Computed values

r²SCAN-D4/SMD//B3LYP-D4 run on Si etch reaction in which HF2⁻(aq) accompanied by NH4⁺(aq) cleaves the Si-Si bond of the model cluster SiH2(OH)-SiH3, associative route in 1 M pre-associated etchant with 3 extra explicit solvent waters (remark: this method missed its lab check; no saddle was found, so a constrained structure stands in for it) finished: free energy of activation from the separated reactants to the first transition state at 25 °C (Si–F bond formation with 2 hydrogen transfers) = 70.9 kJ/mol
PBE0-D3(BJ)/SMD//B3LYP-D4 run on the aqueous cleavage of the Si-Si bond of SiF3-SiH2CH3 (a cluster model of carbon-doped silicon) by OH⁻, 3 further explicit waters, etchant at 1 mol/L, associative path (remark: this method missed its lab check) finished: free energy of activation from the separated reactants to the first transition state at 25 °C (Si–O bond formation with 2 hydrogen transfers) = 38.6 kJ/mol, free-energy difference at 25 °C (first intermediate, an adduct, minus separated reactants) = -54.1 kJ/mol, G_rel of the second TS (Si–Si bond rupture, 25 °C, zero at the isolated reactants) = 40.3 kJ/mol, ΔG of the second intermediate vs. separated reactants (bond broken, new group bound to the center, 25 °C) = 22.3 kJ/mol, free energy of the third transition state (2 hydrogen transfers) relative to the isolated reactants at 25 °C = 24.7 kJ/mol, ΔG_PC relative to isolated reactants (T = 25 °C) = -151.0 kJ/mol
ωB97M-V/SMD//B3LYP-D4 run on aqueous cleavage of the Ge-Ge bond of Ge(OH)-Ge at a corner of a ten-atom cage cut from germanium and capped with H, as on a (111) face (a cluster model of germanium) by water, associative route in pure H₂O, 3 explicit waters in addition to the reactants (remark: this method missed its lab check; in ωB97M-V/SMD it lies below a neighboring minimum, so is no barrier from that side) finished: free energy of activation from the separated reactants to the first transition state at 25 °C (Ge–O bond formation with 2 hydrogen transfers) = 132.8 kJ/mol, Gibbs energy ΔG of transition state 3 (hydrogen transfer step) with respect to infinitely separated reactants at 25 °C = 132.4 kJ/mol, ΔG_TS4 relative to the sum of the isolated reactants (H transfer, T = 25 °C) = 133.1 kJ/mol
LC-ωPBE-D3(BJ)/SMD//B3LYP-D4 run on Zn(OH)(H2O)2-OSn(OH)3 cluster (model of an In-, Ga-, Zn- or Sn-based oxide such as IGZO or ITO) undergoing Zn-O bond cleavage by oxalic acid in aqueous solution, explicit solvation by 3 further H2O, 1 mol dm⁻³ etchant, mechanism in which the metal first coordinates the new ligand (remark: this method missed its lab check; includes the metal's uptake of water; the metal may hold too few waters; forms with a further bridge, which can be much lower, were left out) finished: free energy of the Zn–O bond-forming transition state TS1 relative to the isolated reactants at 25 °C = -129.2 kJ/mol, ΔG‡(TS2) with respect to the separated reactants for Zn–O bond formation at 25 °C = -137.3 kJ/mol, second-intermediate free energy referenced to the free reactants (bond not yet broken, entering group other than water bonded to the metal, 25 °C) = -146.6 kJ/mol, G(TS3, Zn-O breaking) − ΣG(isolated reactants) at 25 °C = -133.4 kJ/mol
DLPNO-CCSD(T)/CBS//B3LYP-D4 plus ωB97M-V/SMD solvation run on aqueous Si(SiH3)3–Cl + F⁻ reaction (Si–Cl scission, cluster model of Si after halogen etching), cluster-continuum, 1 added explicit waters, etchant at 1 M, addition–elimination via an adduct (remark: this method missed its lab check; no saddle was found, so a constrained structure stands in for it; with so few waters the separated reactants lie too high, so the etchant seems too reactive) finished: free energy of the Si–F bond-forming transition state TS1 relative to the isolated reactants at 25 °C = 26.8 kJ/mol, Gibbs energy of the Si–Cl cleavage transition state (TS2) at 25 °C measured from the reactants at infinite separation = -62.5 kJ/mol
LC-ωPBE-D3(BJ)/SMD//B3LYP-D4 run on the aqueous cleavage of the Si-O bond of Si(OH)3-OAl(OH)3⁻ (a cluster model of a silicate of Al) by HF with H3O⁺, 3 further explicit waters, etchant at 1 mol/L, its parts already together, associative path (remark: this method missed its lab check; includes the metal's uptake of water; the metal may hold too few waters; forms with a further bridge, which can be much lower, were left out) finished: free energy of the Si–F bond-forming transition state TS1 relative to the isolated reactants at 25 °C = 0.8 kJ/mol, free-energy difference at 25 °C (first intermediate, an adduct, minus separated reactants) = -6.9 kJ/mol, Gibbs free energy of TS2 (2 H transfers) relative to the separated reactants at 25 °C = -3.6 kJ/mol
PBE0-D3(BJ)/SMD//B3LYP-D4 run on aqueous-phase reaction of GeH3-OH with water that breaks the Ge–O bond, associative route in pure H₂O, 3 explicit waters in addition to the reactants (remark: this method missed its lab check; in ωB97M-V/SMD it lies below a neighboring minimum, so is no barrier from that side) finished: free energy of activation from the separated reactants to the first transition state at 25 °C (Ge–O bond formation with 2 hydrogen transfers) = 86.4 kJ/mol
DLPNO-CCSD(T)/CBS//B3LYP-D4 plus ωB97M-V/SMD solvation run on the aqueous oxidation of the Si-Si bond of SiH2(NH2)-SiH3 (a cluster model of silicon-rich nitride) by H2O2, 3 further explicit waters, etchant at 1 mol/L, multistep oxidation (remark: this method missed its lab check; no saddle was found, so a constrained structure stands in for it) finished: free energy of the Si–O bond-forming transition state TS1 relative to the isolated reactants at 25 °C = 67.2 kJ/mol
LC-ωPBE-D3(BJ)/SMD//B3LYP-D4 run on aqueous SiF3-OSiH3 + OH⁻ reaction (Si–O cleavage, SiO2 cluster model), extra explicit waters: 6, etchant: 1 M, mechanism: associative (remark: this method missed its lab check; no saddle was found, so a constrained structure stands in for it) finished: first transition-state free energy with respect to infinitely separated reactants (silicon–oxygen bond formation and hydrogen transfer, 25 °C) = 32.5 kJ/mol
r²SCAN-D4/SMD//B3LYP-D4 run on F⁻-containing aqueous H2O2 oxidation of the Si-C bond of Si(OSiH3)2(OH)-CH3 (cluster model of a low-k dielectric organosilicate), stepwise oxidation mechanism, with 3 additional explicit waters, etchant as a preformed complex at 1 M (remark: this method missed its lab check; in ωB97M-V/SMD it lies below a neighboring minimum, so is no barrier from that side) finished: first transition-state free energy with respect to infinitely separated reactants (silicon–oxygen bond formation and hydrogen transfer, 25 °C) = 65.1 kJ/mol
PBE0-D3(BJ)/SMD//B3LYP-D4 run on the aqueous cleavage of the Zr-O bond of Zr(OH)3-OZr(OH)3 (a cluster model of ZrO2) by H3PO4, 1 further explicit water, etchant at 1 mol/L, a path on which the metal first binds the new group (remark: this method missed its lab check; in ωB97M-V/SMD it lies below a neighboring minimum, so is no barrier from that side; includes the metal's uptake of water; the metal may hold too few waters; forms with a further bridge, which can be much lower, were left out) finished: free energy of the Zr–O bond-forming transition state TS1 relative to the isolated reactants at 25 °C = -45.0 kJ/mol
ωB97M-V/SMD//B3LYP-D4 run on the aqueous cleavage of the Ge-Si bond of GeH3-SiH3 (a cluster model of SiGe) by NH2O⁻, 3 further explicit waters, etchant at 1 mol/L, direct path with no adduct (remark: this method missed its lab check; no saddle was found, so a constrained structure stands in for it) finished: TS1 Gibbs energy minus the sum of the isolated reactant Gibbs energies (Ge-O formation, Ge-Si scission, T = 25 °C) = 101.4 kJ/mol
r²SCAN-D4/SMD//B3LYP-D4 run on aqueous cleavage of the Si-Si bond of Si(OH)-Si across the dimer of a nine-atom cage cut from Si(100) and capped with H (a cluster model of silicon) by F⁻, extra explicit waters: 3, etchant: 1 M, mechanism: associative (remark: this method missed its lab check) finished: free energy of the Si–F bond-forming transition state TS1 relative to the isolated reactants at 25 °C = 34.8 kJ/mol
ωB97M-V/C-PCM//B3LYP-D4 run on aqueous Si-O scission with F⁻ as the etching species (Si(OSiH3)F2-OSiH3 cluster for SiO2), extra explicit waters: 6, etchant: 1 M, mechanism: associative (remark: this method missed its lab check; in ωB97M-V/SMD it lies below a neighboring minimum, so is no barrier from that side) finished: free energy of the Si–F bond-forming transition state TS1 relative to the isolated reactants at 25 °C = 18.0 kJ/mol
ωB97M-V/C-PCM//B3LYP-D4 run on aqueous oxidation of the Si-Si bond of SiH(OH)-SiH2 in the ring SiH(OH)(SiH2)5 (a cluster model of amorphous silicon) by peracetic acid, with 3 extra water molecules treated explicitly, 1 mol L⁻¹ etchant, oxidation via a multistep mechanism (remark: this method missed its lab check; in ωB97M-V/SMD it lies below a neighboring minimum, so is no barrier from that side) finished: free energy of activation from the separated reactants to the first transition state at 25 °C (Si–O bond formation with 2 hydrogen transfers) = 75.8 kJ/mol
r²SCAN-D4/SMD//B3LYP-D4 run on the aqueous oxidation of the Si-Ge bond of Si(OH)3-GeH3 (a cluster model of SiGe) by H2O2 with HF, 3 further explicit waters, etchant at 1 mol/L, its parts already together, multistep oxidation (remark: this method missed its lab check; in ωB97M-V/SMD it lies below a neighboring minimum, so is no barrier from that side) finished: first transition-state free energy with respect to infinitely separated reactants (silicon–oxygen bond formation and hydrogen transfer, 25 °C) = 53.7 kJ/mol
LC-ωPBE-D3(BJ)/SMD//B3LYP-D4 run on aqueous cleavage of the Ge-Si bond of Ge(OH)2-Si on an edge of a ten-atom cage cut from silicon and capped with H, as on a (100) face, with Si elsewhere (a cluster model of SiGe) by water, +3 explicit H2O, pure H2O, direct, no adduct (remark: this method missed its lab check; no saddle was found, so a constrained structure stands in for it) finished: Gibbs free energy of the first transition state (Ge–O formation, Ge–Si cleavage and H transfer) relative to the separated reactants at 25 °C = 149.2 kJ/mol
ωB97M-V/C-PCM//B3LYP-D4 run on splitting of the SiH2-Si bond by HF at a (100)-type edge atom of a water-solvated ten-atom silicon cage with dangling bonds saturated by hydrogen, extra explicit waters: 3, etchant: 1 M, mechanism: associative (remark: this method missed its lab check; in ωB97M-V/SMD it lies below a neighboring minimum, so is no barrier from that side) finished: free energy of activation from the separated reactants to the first transition state at 25 °C (Si–F bond formation with 2 hydrogen transfers) = 91.2 kJ/mol, Gibbs energy ΔG of transition state 3 (hydrogen transfer step) with respect to infinitely separated reactants at 25 °C = 99.4 kJ/mol
ωB97M-V/C-PCM//B3LYP-D4 run on the aqueous cleavage of the Si-N bond of SiF3-NHCH3 (a cluster model of SiCN) by HF2⁻, 3 further explicit waters, etchant at 1 mol/L, associative path (remark: this method missed its lab check; no saddle was found, so a constrained structure stands in for it; in ωB97M-V/SMD it lies below a neighboring minimum, so is no barrier from that side) finished: free energy of the Si–F bond-forming transition state TS1 relative to the isolated reactants at 25 °C = 34.7 kJ/mol
r²SCAN-D4/SMD//B3LYP-D4 run on Si-O bond breaking in SiF3-OSi(CH3)3 by water attack in aqueous solution, as a cluster model of a silylated oxide or low-k film, associative route in pure H₂O, 3 explicit waters in addition to the reactants (remark: this method missed its lab check; no saddle was found, so a constrained structure stands in for it) finished: free energy of the Si–O bond-forming transition state TS1 relative to the isolated reactants at 25 °C = 29.0 kJ/mol
PBE0-D3(BJ)/SMD//B3LYP-D4 run on Sn(OH)3-OGa(OH)2(H2O) cluster (model of an In-, Ga-, Zn- or Sn-based oxide such as IGZO or ITO) undergoing Sn-O bond cleavage by HCl in aqueous solution, 3 additional explicit water molecules, 1 M preassociated etchant, incoming ligand binds to the metal first (remark: this method missed its lab check; includes the metal's uptake of water; the metal may hold too few waters; forms with a further bridge, which can be much lower, were left out) finished: free energy of the Sn–Cl bond-forming transition state TS1 relative to the isolated reactants at 25 °C = -34.6 kJ/mol, relative Gibbs energy ΔG of the intermediate (bond uncleaved, incoming non-water group bound to the metal, 25 °C, separated reactants as zero) = -101.6 kJ/mol, Gibbs energy of the Sn–O cleavage transition state (TS2) at 25 °C measured from the reactants at infinite separation = -54.0 kJ/mol, ΔG_PC relative to isolated reactants (T = 25 °C) = -88.5 kJ/mol
PBE0-D3(BJ)/SMD//B3LYP-D4 run on aqueous oxidation of the Si-Sb bond of SiH2(OH)-SbH2 (a cluster model of antimony-doped silicon) by H2O2 with F⁻, stepwise oxidation mechanism, with 3 additional explicit waters, etchant as a preformed complex at 1 M (remark: this method missed its lab check) finished: first transition-state free energy with respect to infinitely separated reactants (silicon–oxygen bond formation and hydrogen transfer, 25 °C) = 47.4 kJ/mol, free-energy difference at 25 °C (first intermediate, an adduct, minus separated reactants) = 41.3 kJ/mol, ΔG of the second intermediate vs. separated reactants (bond broken, new group bound to the center, 25 °C) = 27.4 kJ/mol, Gibbs energy of the third transition state relative to the separated reactants (Sb-O forms, O-O breaks and 3 H transfers, 25 °C) = 66.4 kJ/mol, ΔG_PC relative to isolated reactants (T = 25 °C) = -391.9 kJ/mol
DLPNO-CCSD(T)/CBS//B3LYP-D4 plus ωB97M-V/SMD solvation run on cleavage of the Si–Si bond in the Si cluster model Si(SiH3)F2-SiH3 by aqueous OH⁻, cluster-continuum, 1 added explicit waters, etchant at 1 M, addition–elimination via an adduct (remark: this method missed its lab check; no saddle was found, so a constrained structure stands in for it; in ωB97M-V/SMD it lies below a neighboring minimum, so is no barrier from that side; with so few waters the separated reactants lie too high, so the etchant seems too reactive) finished: first transition-state free energy with respect to infinitely separated reactants (silicon–oxygen bond formation and hydrogen transfer, 25 °C) = 29.6 kJ/mol